reaction Cu(acac)2* → Cu(CH3C(O)CHC(CH2)O)(acac)* + H* on Al-terminated θ-CuAl2(001) precovered with 5.5 CH3 per nm², 1.83 nm² cell, acac: acetylacetonate; optB88-vdW//rev-vdW-DF2 (remark: the same calculation in rev-vdW-DF2 missed its lab check on clean surfaces' barriers; the surface itself rearranges; the layer rearranges into a higher form than its reference, and a lower one may exist); energy of the activated complex relative to the reactant in the gas phase -2.70 eV; coverage-induced shift of the transition-state energy from its clean-surface value, both relative to the gas phase 1.09 eV
elementary step SiCl2I2* → SiCl2I* + I* at the Co/Si-terminated (100) surface of CoSi; r²SCAN+rVV10//rev-vdW-DF2 (remark: the same calculation in rev-vdW-DF2 missed its lab check; the slab's lower magnetic state isn't used); energy of the activated complex relative to the reactant in the gas phase -1.38 eV